According to HSE, S on O's site next to Sr on Hf's site in monoclinic HfO2 in P21/c (charge -1, spin 1/2, on the O site with 3 Hf at a mean 2.08 Å, about C1 symmetry) (remark: this charge is never the stable one) has a sum of Hf atomic spin populations of 0.00 electrons, a sum of O atomic spin populations of 0.41 electrons, a sum of S atomic spin populations of 0.58 electrons and a sum of Sr atomic spin populations of 0.02 electrons.